First-principles data

We ran MS0 on a (100)-oriented AlGa2MgCa surface [I-4m2] (6.4 Å thick film) and found that its work function is 3.81 eV.
When ZrCo4P2 [P42/mnm] is calculated with PBEsol, the bulk modulus is 243 GPa.
We ran rVV10 on a free-standing 2D crystal of GeTiTe3 [R-3] (1 layer thick) and found that its cleavage energy is 0.41 J/m².
When LuY2La3O9 [P3m1] is calculated with MACE-MPA-0+D3(BJ) (machine-learned potential), the bulk modulus is 96 GPa.
When a (101)-oriented Pt3Mg5 surface [I4/mcm] (4.7 Å thick film) is calculated with N12 (remark: doubtful: it includes the strain energy of another functional's geometry), the surface energy is 1.21 J/m².
When Ni2KTe2 [Fmmm] is calculated with PBEsol+DMFT, the largest lasting moment of a d shell in the paramagnet is 0.216 μB, the largest instantaneous moment of a d shell is 1.010 μB and the mass enhancement of the quasiparticles is 1.694.
When a neutral Ca-on-Ni antisite in CaNi4Al8 [C2/m] (26-atom cell) is calculated with r2SCAN+rVV10, the density of states within about 0.4 eV of the Fermi level is 0.315 states/eV per atom.
When an yttrium-on-barium substitution in HfTi2BaO6 [Pmn2_1] (1 out of 4) is calculated with r²SCAN, the net spin moment of the cell is 9 μB and the largest spin moment on one atom is 0.813 μB.